Within GGA-PBEsol, Rh8Cr (I4/mmm) is found to have a mean density of states in a window of roughly ±0.4 eV centred on EF of 1.063 states/eV per atom.